Computed values

DLPNO-CCSD(T)/CBS//B3LYP-D4 plus ωB97M-V/SMD solvation with no outer waters run on the aqueous equilibrium [Ru(H2O)6]²⁺ + C2H7NO ⇌ [Ru(C2H7NO)(H2O)4]²⁺ + 2 H2O, ligand, in any protonation state: ethanolamine (remark: the same calculation in ωB97M-V/SMD missed its lab check; the method's mean absolute error on like measurements is 9.5 log units) finished: log10 K_assoc at T = 25 °C = 13.6
r2SCAN-D4/SMD//B3LYP-D4 with no outer waters run on displacement of one H2O from [Pt(H2O)4]²⁺(aq) by CH2N5⁻(aq) to form [Pt(CH3N5)(OH)(H2O)2]⁺(aq), ligand, in any protonation state: 5-aminotetrazolate (remark: the same calculation in ωB97M-V/SMD missed its lab check; the method's mean absolute error on like measurements is 8.8 log units) finished: log10 K_assoc at T = 25 °C = 25.6
ωB97M-V/C-PCM//B3LYP-D4 with no outer waters run on F⁻ binding to [Mn(H2O)6]³⁺ in water to give [MnF(H2O)5]²⁺ and H2O (remark: the same calculation in ωB97M-V/SMD missed its lab check) finished: log10 K_assoc at T = 25 °C = 36.4
r2SCAN-D4/SMD//B3LYP-D4 with no outer waters run on solution equilibrium [Fe(H2O)6]^3+ + C2H6O2 <=> [Fe(C2H6O2)(H2O)4]^3+ + 2 H2O with water as the solvent, ligand, in any protonation state: ethylene glycol (remark: the same calculation in ωB97M-V/SMD missed its lab check; the method's mean absolute error on like measurements is 8.8 log units) finished: log10 K_assoc at T = 25 °C = 0.9
ωB97M-V/C-PCM//B3LYP-D4 with no outer waters run on the aqueous equilibrium [ZnF(H2O)5]⁺ + F⁻ ⇌ [ZnF2(H2O)4] + H2O (remark: the same calculation in ωB97M-V/SMD missed its lab check) finished: log10 K_assoc at T = 25 °C = 12.7
ωB97M-V/C-PCM//B3LYP-D4 with no outer waters run on the aqueous equilibrium [Pt(H2O)4]²⁺ + NH3 ⇌ [Pt(NH3)(H2O)3]²⁺ + H2O (remark: the same calculation in ωB97M-V/SMD missed its lab check) finished: log10 K_assoc at T = 25 °C = 18.7
PBE0-D3(BJ)/SMD//B3LYP-D4 with 12 explicit outer waters run on the aqueous equilibrium [GaCl5]²⁻ + Cl⁻ ⇌ [GaCl6]³⁻ (remark: the same calculation in ωB97M-V/SMD missed its lab check; the method's mean absolute error on like measurements is 2.2 log units; a species often fell apart among outer waters) finished: log10 K_assoc at T = 25 °C = -10.2
ωB97M-V/SMD//B3LYP-D4 with no outer waters run on the aqueous equilibrium [Co(H2O)6]²⁺ + H3SiO4⁻ ⇌ [Co(H3SiO4)(H2O)5]⁺ + H2O, ligand, in any protonation state: silicate (remark: this method missed its lab check; the method's mean absolute error on like measurements is 8.1 log units) finished: log10 K_assoc at T = 25 °C = 9.4, standard reaction Gibbs energy at 25 °C = -53.6 kJ mol⁻¹
ωB97M-V/SMD//B3LYP-D4 with 12 explicit outer waters run on the aqueous equilibrium [Ga(H2O)6]³⁺ + C2H4N4 ⇌ [Ga(C2H4N4)(H2O)5]³⁺ + H2O, ligand, in any protonation state: 3-amino-1,2,4-triazole (remark: this method missed its lab check; the method's mean absolute error on like measurements is 1.8 log units) finished: log10 K_assoc at T = 25 °C = 4.7, standard reaction Gibbs energy at 25 °C = -27.0 kJ mol⁻¹
PBE0-D3(BJ)/SMD//B3LYP-D4 with 12 explicit outer waters run on the aqueous equilibrium [Al(H2O)6]³⁺ + C2H3O3⁻ ⇌ [Al(C2H3O3)(H2O)4]²⁺ + 2 H2O, ligand, in any protonation state: glycolate (remark: the same calculation in ωB97M-V/SMD missed its lab check; the method's mean absolute error on like measurements is 2.2 log units) finished: log10 K_assoc at T = 25 °C = 7.1
LC-ωPBE-D3(BJ)/SMD//B3LYP-D4 with no outer waters run on complexation reaction [HfCl4(H2O)2] + Cl⁻ ⇌ [HfCl5(H2O)]⁻ + H2O in aqueous solution (remark: the same calculation in ωB97M-V/SMD missed its lab check; the method's mean absolute error on like measurements is 8.8 log units) finished: log10 K_assoc at T = 25 °C = 7.7
LC-ωPBE-D3(BJ)/SMD//B3LYP-D4 with no outer waters run on [La(H2O)9]³⁺(aq) + C5H7O2⁻(aq) ⇌ [La(C5H7O2)(H2O)7]²⁺(aq) + 2 H2O, ligand, in any protonation state: acetylacetonate (remark: the same calculation in ωB97M-V/SMD missed its lab check; the method's mean absolute error on like measurements is 8.8 log units) finished: log10 K_assoc at T = 25 °C = 12.2
PBE0-D3(BJ)/SMD//B3LYP-D4 with 12 explicit outer waters run on reaction of [Pb(H2O)6]²⁺ with C2H3N3 in water to give [Pb(C2H3N3)(H2O)5]²⁺ and H2O, ligand, in any protonation state: 1,2,4-triazole (remark: the same calculation in ωB97M-V/SMD missed its lab check; the method's mean absolute error on like measurements is 2.2 log units) finished: log10 K_assoc at T = 25 °C = 0.5
PBE0-D3(BJ)/SMD//B3LYP-D4 with no outer waters run on the aqueous equilibrium [Ru(H2O)6]³⁺ + C6H8N3O2⁻ ⇌ [Ru(C6H8N3O2)(H2O)3]²⁺ + 3 H2O, ligand, in any protonation state: L-histidinate (remark: the same calculation in ωB97M-V/SMD missed its lab check; the method's mean absolute error on like measurements is 8.8 log units) finished: log10 K_assoc at T = 25 °C = 45.9
LC-ωPBE-D3(BJ)/SMD//B3LYP-D4 with no outer waters run on C3H2O4²⁻ coordination to aqueous [Ga(C3H2O4)(H2O)4]⁺ forming [Ga(C3H2O4)2(H2O)2]⁻ with loss of 2 H2O, ligand, in any protonation state: malonate (remark: the same calculation in ωB97M-V/SMD missed its lab check; the method's mean absolute error on like measurements is 8.8 log units) finished: log10 K_assoc at T = 25 °C = 20.7
PBE0-D3(BJ)/SMD//B3LYP-D4 with no outer waters run on aqueous equilibrium [Bi(NH3)3(H2O)3]³⁺ + NH3 + H2O ⇌ [Bi(NH3)4(H2O)4]³⁺ (remark: the same calculation in ωB97M-V/SMD missed its lab check; the method's mean absolute error on like measurements is 8.8 log units) finished: log10 K_assoc at T = 25 °C = 2.9
PBE0-D3(BJ)/SMD//B3LYP-D4 with no outer waters run on the aqueous equilibrium [Ni(H2O)6]²⁺ + C3H2O4²⁻ ⇌ [Ni(C3H2O4)(H2O)4] + 2 H2O, ligand, in any protonation state: malonate (remark: the same calculation in ωB97M-V/SMD missed its lab check; the method's mean absolute error on like measurements is 8.8 log units) finished: log10 K_assoc at T = 25 °C = 14.9
ωB97M-V/C-PCM//B3LYP-D4 with no outer waters run on the aqueous equilibrium [Pt(H2O)4]²⁺ + C5H7O2⁻ ⇌ [Pt(C5H7O2)(H2O)2]⁺ + 2 H2O, ligand, in any protonation state: acetylacetonate (remark: the same calculation in ωB97M-V/SMD missed its lab check) finished: log10 K_assoc at T = 25 °C = 37.1
DLPNO-CCSD(T)/CBS//B3LYP-D4 plus ωB97M-V/SMD solvation with no outer waters run on the aqueous equilibrium [Sc(H2O)7]³⁺ + H3SiO4⁻ ⇌ [Sc(H3SiO4)(H2O)5]²⁺ + 2 H2O, ligand, in any protonation state: silicate (remark: the same calculation in ωB97M-V/SMD missed its lab check; the method's mean absolute error on like measurements is 9.5 log units) finished: log10 K_assoc at T = 25 °C = 20.6
r2SCAN-D4/SMD//B3LYP-D4 with no outer waters run on formation of [Au(CH4N2S)2]⁺ from [Au(CH4N2S)(H2O)]⁺ and CH4N2S in aqueous solution with release of H2O, ligand, in any protonation state: thiourea (remark: the same calculation in ωB97M-V/SMD missed its lab check; the method's mean absolute error on like measurements is 8.8 log units) finished: log10 K_assoc at T = 25 °C = 14.3
r2SCAN-D4/SMD//B3LYP-D4 with no outer waters run on reaction [Zn(H2O)6]²⁺ + S2O3²⁻ ⇌ [Zn(S2O3)(H2O)5] + H2O in aqueous solution, ligand, in any protonation state: thiosulfate (remark: the same calculation in ωB97M-V/SMD missed its lab check; the method's mean absolute error on like measurements is 8.8 log units) finished: log10 K_assoc at T = 25 °C = 12.1
PBE0-D3(BJ)/SMD//B3LYP-D4 with no outer waters run on complexation reaction [GaCl3(H2O)] + Cl⁻ ⇌ [GaCl4]⁻ + H2O in aqueous solution (remark: the same calculation in ωB97M-V/SMD missed its lab check; the method's mean absolute error on like measurements is 8.8 log units) finished: log10 K_assoc at T = 25 °C = 13.2
ωB97M-V/SMD//B3LYP-D4 with 12 explicit outer waters run on reaction of [Pd(H2O)4]²⁺ with NH3 in water to give [Pd(NH3)(H2O)3]²⁺ and H2O (remark: this method missed its lab check; the method's mean absolute error on like measurements is 1.8 log units; a structure keeps a stray imaginary mode) finished: log10 K_assoc at T = 25 °C = 10.3, standard reaction Gibbs energy at 25 °C = -58.7 kJ mol⁻¹
ωB97M-V/SMD//B3LYP-D4 with no outer waters run on aqueous equilibrium [VOF4]²⁻ + F⁻ ⇌ [VOF5]³⁻ (remark: this method missed its lab check; the method's mean absolute error on like measurements is 8.1 log units) finished: log10 K_assoc at T = 25 °C = -1.0, standard reaction Gibbs energy at 25 °C = 5.5 kJ mol⁻¹